Simulation summary

compound & space group & system & method & remark & result \\
\hline
GeSe glass & - & reaction Ge-Ge + CH3OH → Ge-OCH3 + H-Ge of one molecule with one Ge-Ge bond, lowest-lying among such bonds considered & r²SCAN on r²SCAN+rVV10 geometries & barely checked against measurements; a learned potential made the glass; probably about 0.2 eV too low, to judge by coupled cluster on molecules; a higher saddle may lie on the way & transition-state energy relative to the gas-phase molecule and pristine glass 1.62 eV \\
a-InGaO (In:Ga = 2:1) & - & O atom (bonded to 3 In and 1 Ga; 3.15 Å from the defect) at an O vacancy (charge +2; the missing O was bonded to 2 In and 2 Ga; nearest metals In at 2.1 Å, Ga at 2.2 Å, In at 2.2 Å, Ga at 2.5 Å and Ga at 3.7 Å) & DFT-r2SCAN & such values missed their lab check; a learned potential made the glass & ¹⁷O C_Q 1.97 MHz; quadrupole asymmetry parameter η 0.45 \\
germanium monovacancy near the interface of HfO₂ with the (001) face of germanium & - & in Ge, 1.8 Å from interface 1 (upper Ge(001) face in contact with HfO₂), site coordinated by 4 Ge & DFT-HSE06 & one site in one model & total spin magnetic moment (q = -2) 0.00 μB; shortest Ge-Ge distance across the vacancy in charge state -2 3.12 angstrom \\
4H-SiC & P63mc & Cl on C's site next to Ti on Si's site, 4H polytype, charge +2, spin 1/2, on the quasi-cubic site of C and the quasi-cubic site of Si, about Cs symmetry, nucleus: Si with 3 C at 1.82 to 1.83 Å and 1 Cl at 2.28 Å, 3.9 Å from the atom with the most spin, mean of 2 alike & PBEsol on HSE06 geometries & the isotropic part lacks core polarization & isotropic hyperfine constant a(²⁹Si) -16.8 MHz; anisotropic HF interaction constant b for ²⁹Si (defined by A∥ = a + 2b) -2.93 MHz \\
the aqueous cleavage of the Si-N bond of Si(NHSiH3)(NH2)2-NH2 (a cluster model of silicon nitride) by acid hydrolysis with H3O⁺ & - & 3 further explicit waters, etchant at 1 mol/L, associative path & PBE0-D3(BJ)/SMD//B3LYP-D4 & this method missed its lab check; ωB97M-V's Si-N barriers are far below those from measured etch rates & Gibbs free energy barrier at 25 °C (largest rise from the reactants or any preceding minimum, including off-path minima) 27.1 kJ mol⁻¹ \\
an extra Mo atom in amorphous Ge2As3Se5 & - & charge 0, mean over cells & DFT-r2SCAN & not checked against measurements; a learned potential made the glass; charge or spin leaves the guest in some cells; the guest binds to a flaw of the glass in some cells; a lower path may be missing; a saddle is unconfirmed & effective migration barrier over 10 Å, measured from the lowest site 2.40 eV \\
α-Al2O3 & R-3c & Y on Al's site next to Y on Al's site, charge -1, spin 1/2, about C1 symmetry, nucleus: Al with 6 O at 1.79 to 2.05 Å, 4.91 Å from the atom with the most spin & PBEsol on HSE06 geometries & the isotropic part lacks core polarization & ²⁷Al isotropic hyperfine coupling constant 65.0 MHz; ²⁷Al anisotropic hyperfine constant b (A∥ = a + 2b) 1.62 MHz \\
bare amorphous InGaZnO₄ plus 7.7 HCl/nm² & - & recoil ejection of ZnCl from the surface, kick along the outward surface normal applied to ZnCl as a unit, bridging ligands included, 1 Zn-O, 2 Zn-Cl and 1 Cl-Zn surface bonds, Zn 0.91 Å beneath the topmost atom, 1.16 nm² supercell, T = 0 K & DFT-r2SCAN & a learned potential made the glass & Zn–O bond length to the surface before the recoil 1.92 angstrom; mean Zn–Cl anchoring bond length, pre-kick 2.29 angstrom; Cl–Zn bond length to the surface before the recoil 2.34 angstrom; Zn–Cl distance inside the group before the recoil kick 2.28 angstrom; net Bader charge on the group before the kick 0.62 e; Bader charge on the kicked Zn atom before the kick 1.22 e \\
wurtzite ZnO & P63mc & Cr on Zn's site, charge +1, spin 3/2, about Cs symmetry, nucleus: Cr with 4 O at 1.88 to 1.92 Å, part of the defect and with the most spin & DD-PBE0 on HSE06 geometries & transition-metal guests' couplings missed their lab check; the orbital term is left out, and may be large & isotropic component of the chromium-53 hyperfine tensor 27.3 MHz; b(⁵³Cr) (hyperfine convention A∥ = a_iso + 2b) 4.41 MHz \\
A-type lanthanum oxide & - & Ni-on-La substitution (NiLa), spin magnetic moments of 3 and 2 μB in charge states 0 and -1, respectively & r²SCAN + one-dimensional multiphonon theory with HSE06 coupling & the carrier changes its orbital on the way; the host also self-traps holes; from an extrapolated curve; other routes probably dominate; depends on where the coupling is taken; such values missed their lab check badly, and real capture can be far faster & direct MPE hole capture cross section at 300 K (initial charge -1) 1.6e-15 cm² \\
acidic Si–N hydrolysis (cluster: SiF₃-N(CH₃)₂, model for: SiCN, etchant: aq. H₃O⁺) & - & microsolvated by 3 extra waters, 1 mol/L etchant, associative route & r²SCAN-D4/SMD//B3LYP-D4 & this method missed its lab check & G(reactant complex) − G(separated reactants) at 25 °C 31.6 kJ mol⁻¹; Gibbs free energy of the first transition state (Si-O bond formation and H transfer) relative to the separated reactants at 25 °C 42.6 kJ mol⁻¹; Gibbs energy of the addition intermediate at 25 °C measured from the isolated reactants -39.7 kJ mol⁻¹; ΔG‡ of the second TS (Si–N scission with H transfer, 25 °C) measured from the separated reactants 7.1 kJ mol⁻¹; free energy of the product complex with respect to the isolated reactants at 25 °C -88.8 kJ mol⁻¹ \\
reaction Ir(cod)(Cp)* → Ir(Cp)* + cod* on Ir(111) precovered with 5.6 NH per nm² & - & 1.61 nm² cell, cod: 1,5-cyclooctadiene & rev-vdW-DF2 & this method missed its lab check on clean surfaces' barriers; the layer has a lower arrangement that the search missed; the search may have missed a lower arrangement of the layer; DFT didn't follow the whole path & transition-state energy relative to the adsorbed reactant 2.23 eV; apparent activation energy relative to the gas-phase reactant 1.20 eV \\
otherwise clean Si(111)-(2×2) with adatoms & - & reaction I* + H* → HI(g) (recombinative desorption) at an adatom and the nearest rest atom (Si-I and Ge-H), cell cross-section 1.54 nm² parallel to the surface & r²SCAN+rVV10 & - & zero-point vibrational contribution to the energy of reaction to the separated products -0.10 eV \\
Ga₂O₃ in the amorphous phase & - & O atom (bonded to 3 Ga; 2.92 Å from the defect) at an O vacancy (charge 0; the missing O was bonded to 3 Ga; nearest metals Ga at 1.7 Å, Ga at 1.7 Å, Ga at 2.1 Å, Ga at 3.1 Å and Ga at 3.2 Å) & DFT-r2SCAN & not checked against measurements; a learned potential made the glass; with the core hole its sign may differ & O 1s binding energy shift in the initial-state approximation, relative to the O mean in the pristine film -0.38 eV; defect-induced initial-state shift in the O 1s binding energy of the same atom -0.07 eV \\
Si dangling bond (backed by two Si and one O) with added O near the interface of HfO2/SiO2 on Si(001) & - & interface 1 (SiO₂ on the upper Si(001) face), 0.6 Å into the Si & HISS & one site in one model; the site was built around H, so may be tight; a lower structure may be missing; the passivant also bonds to other atoms; not checked against measurements & dissociation energy for release of a free O atom, defect charge q = -1 in both initial and final states 6.77 eV; dissociation energy to release a free O atom with the Fermi level at the CBM of Si (positive if bound) 6.49 eV \\
baddeleyite-type hafnium oxide & - & Ti-on-Hf substitution complexed with a Si-on-Hf substitution (TiHf–SiHf), charge -1, spin 1/2, about C1 symmetry, nucleus: O with 1 Ti at 2.12 Å and 3 Hf at 2.13 to 2.21 Å, 2.12 Å from the atom with the most spin & DFT-HSE06 & - & ¹⁷O A-tensor eigenvalue of smallest magnitude -1.96 MHz; ¹⁷O HFC principal value A_ii (second largest in magnitude) 4.56 MHz; principal component of A(¹⁷O) with the largest absolute value 5.26 MHz; core-polarisation term of the isotropic ¹⁷O HFCC 0.49 MHz \\